{"compound": "SiSe2", "space_group": "Ibam", "method": "DSH", "calculated smallest direct gap [eV]": 3.817, "median energy of the optical transitions [eV]": 8.230}
{"compound": "ZnAl2SnO6", "space_group": "R3, #146", "system": "ordered, space group R3, 23% unlike pairs", "method": "SevenNet-l3i5 (machine-learned potential)", "energy of formation [eV per atom]": -2.19}
{"compound": "Ca2In", "space_group": "Cmcm, #63", "system": "at 4.5 GPa", "method": "TASK", "remark": "doubtful: the cell's symmetry or starting geometry may have kept it from a lower structure", "density of states within about 0.2 eV of the Fermi level [states/eV per atom]": 0.546}
{"compound": "Pt2CoNiAl6", "space_group": "Pm, #6", "system": "+3% (001) biaxial strain", "method": "r2SCAN-L", "density of states within about 0.2 eV of the Fermi level [states/eV per atom]": 0.321}
{"compound": "Sc2RuAu", "space_group": "Fm-3m, #225", "system": "in the Sc2RuPd lattice", "method": "PET-MAD-S 1.6 (machine-learned potential)", "bulk modulus [GPa]": 158}
{"compound": "WFeNi6", "space_group": "P4/mmm, #123", "system": "at 10 GPa", "method": "DFT-PBEsol", "volume [Å³ per atom]": 10.7}
{"compound": "RaCrS2", "space_group": "P4/nmm, #129", "system": "AFM stacking of FM (100) layers", "method": "HSE03", "remark": "doubtful: it includes the strain energy of another functional's geometry", "energy relative to the ferromagnetic start [meV per Cr atom]": -14.67}
{"compound": "MoAu7", "space_group": "P-6m2", "method": "HSE12s", "calculated band gap [eV]": 0.00}